DFT-r2SCAN gives Ag3Cu3Sn2 (Pm) a density of states within about 0.2 eV of the Fermi level of 0.222 states/eV per atom.